Calculations on N on O's site near the interface of amorphous Al2O3 on amorphous InGaZnO4 (0.2 Å into the amorphous InGaZnO4 from interface 1) with DFT-r2SCAN (remark: one site in one model; a metastable level in HSE06; the glass itself may hold the carrier; the same calculation in HSE06 missed its lab check) yield a defect level (+1/0) above E_V of a-InGaZnO4 of 0.92 eV and a defect level (0/-1) above E_V of a-InGaZnO4 of 1.37 eV.